Computed values

[r2SCAN+rVV10] TaSe₃ (P2₁/m): average volume of tantalum atoms by Bader partitioning = 13.0 Å3, average volume of selenium atoms by Bader partitioning = 24.6 Å3
[r2SCAN+U] NiPdGaF6 (C2/c): 4p orbital population per Ga atom (occupied states) = 0.5, gallium 4p band centre (filled states only, valence band top at zero) = -7.51 eV, 2p orbital population per F atom (occupied states) = 5.6, fluorine 2p band centre (filled states only, valence band top at zero) = -6.21 eV
[r2SCAN meta-GGA] SnPt₂Sr₂ (Immm): λ at the reflectance dip = 480 nm, reflectance at the dip minimum = 42 %
[r2SCAN meta-GGA] In₂Pt₉Ti (P4/mmm): absolute value of eQV_zz/h at the indium nucleus = 25.8 MHz, highest nuclear quadrupole resonance frequency of indium = 4.30 MHz